Simulation summary

## 4H-carborundum (P6₃mc, hexagonal), Au substituting for Si, at the h site of Si, total magnetic moment 2 μ_B for q = +1 and 3 μ_B for q = 0
r²SCAN results
mass-weighted displacement ΔQ between the charge states (+1/0): 0.54 amu^½ Å
largest displacement of an atom between the charge states (+1/0): 0.04 Å

## monoclinic zirconium oxide, Ru substituting for Zr, total spin moment of 2 μB in the 0 charge state and 1 μB in the -1 charge state
DD-r2SCAN results
mass-weighted displacement ΔQ between the charge states (0/-1): 1.41 amu^½ Å
largest displacement of an atom between the charge states (0/-1): 0.13 Å